{"formula": "hydroxylated m-HfO2(-111) slab with 2.3 singly coordinated and 2.3 bridge-bonded OH groups per nm² of surface", "case": "surface Hf atom (bonded to 6 O, and to Cl of the adsorbate; 1.6 Å below the adsorbate-free surface's top heavy atom; one of 2 alike) beside intact adsorbed NbCl5, areal coverage of 0.76 per square nanometer", "xc": "r2SCAN on r2SCAN+rVV10 geometries", "remark": "a bond of the surface opens", "initial-state Bader charge of Hf (no core hole) [e]": 2.64, "Q_Bader of Hf (final state, incl. core-hole charge) [e]": 2.77}